ZrRb$_{2}$I$_{6}$ (space group Fm$\bar{3}$m) by PBE → formation energy -1.22 eV per atom
MoNdBa$_{2}$O$_{6}$ (space group P$\bar{1}$) by r²SCAN+U → formation energy -2.99 eV per atom
CdCuRbS$_{2}$ (space group P3m1), nonmagnetic calculation by r²SCAN → formation energy -0.82 eV per atom
AuPtGd (space group Imm2) by r²SCAN → formation energy -0.94 eV per atom
SnY$_{2}$CaTe$_{2}$ (space group P$\bar{3}$m1) by r²SCAN → formation energy -1.48 eV per atom
Os$_{4}$V$_{2}$EuSi$_{2}$ (space group I4/mmm) by r²SCAN → formation energy -0.50 eV per atom
ordered Te$_{3}$BrCl (space group P$\bar{1}$) by r²SCAN+D4 → formation energy -0.27 eV per atom
montroseite vanadium oxyhydroxide by r²SCAN → formation energy -2.07 eV per atom
Ba2CuTa3O10 (space group P4/mmm) by r²SCAN+rVV10 → formation energy -2.99 eV per atom
Co$_{3}$Ce$_{2}$Si$_{5}$ (space group Ibam) by r²SCAN → formation energy -0.70 eV per atom
FeGeP$_{2}$ (space group I$\bar{4}$2d) by r²SCAN → formation energy -0.07 eV per atom
BiCmCl$_{6}$ (space group P$\bar{3}$) by r²SCAN+D4 → formation energy -1.89 eV per atom